crystal  symmetry  case  theory  remark  electron affinity [eV]
Mo2SSe3  -  sheet  hybrid DFT (HSE06)  doubtful  3.99
ordered CdS<sub>0.4</sub>Se<sub>0.6</sub>(100) slab  C2  18.9 Å film  sX-LDA  -  5.20
rubidium sodium tantalum selenide RbNa<sub>2</sub>TaSe<sub>4</sub>  I-42m  (100) face, 3.8 Å film  r²SCAN+D3(BJ)  -  3.19
CaTaNO2  No. 140  (1 0 0) surface plane, 10.9 Å film  SOGGA  -  3.23
Zn<sub>3</sub>SSe<sub>2</sub>(100) slab  I-4m2  7.8 Å film  HISS+SOC  -  3.28
Rb-Mg-Bi compound RbMgBi  P4/nmm  (100) face, 7.4 Å film  revTPSS  -  2.87
Pb<sub>4</sub>SnSSe<sub>4</sub>(100) slab  C2/m  12.3 Å film  DFT (r2SCAN)  -  3.76
Hg2STe  I-42d  (110) surface, 6.6 Å film  DFT (PBEsol)  -  4.37
ordered In<sub>0.5</sub>Ga<sub>1.5</sub>NSb(11-20) slab  R3m  7.6 Å film  hybrid DFT (HSE06)  -  4.36
NiF<sub>3</sub> (nickel(III) fluoride)  -  slab cut parallel to the (11-20) plane, about 10 Å thick, with Cl for the outermost F  DFT (r2SCAN)  -  6.45
ThSe<sub>2</sub>Cl<sub>2</sub>  C2/m  nanosheet, 3 layers  rVV10  -  4.86
Na2PdH4  I4/mmm  (100) surface, 13.1 Å film  HISS  -  3.12
CdAt2  P-3m1  sheet, 2 layers  HLE16  -  4.71
Sr<sub>3</sub>P<sub>2</sub> (tristrontium diphosphide)  P-3m1  (10-10) face, 17.6 Å film  WC  -  3.47
FeAl<sub>3</sub> (iron trialuminide)  P4<sub>2</sub>/mnm  (001) face, 15.7 Å film  DFT (r2SCAN)  -  3.80
KLiCrO4  I-4  (100) surface, 13.8 Å film  HSE12s  -  3.34
RaTe (radium telluride)  Fm-3m  (110) face, 12.6 Å film  hybrid DFT (HSE06)  -  2.18
CaO2  Immm  (001) surface, 9.1 Å film  optB88-vdW  -  2.58
CuAlTe2  -  sheet  DFT (LDA)  -  3.69
Cr<sub>2</sub>TeO<sub>6</sub>(001) slab  P4<sub>2</sub>/mnm  4.6 Å film  HSE03  -  3.30
barium selenide Ba<sub>2</sub>Se<sub>3</sub>  P-1  (010) face, 4.9 Å film  r²SCAN+SOC  -  1.90
Ge5Si  P21/m  (100) surface, 13.8 Å film, hydrogen-capped  DFT (PBEsol)  -  3.72
ordered Sc<sub>0.5</sub>In<sub>0.25</sub>Al<sub>0.25</sub>N(110) slab  P4/mmm  4.4 Å film  HSE12  -  2.78
NaLiZnSe2 (sodium lithium zinc selenide)  No. 12  (1 1 0) surface plane, 7.6 Å film  TASK  -  1.48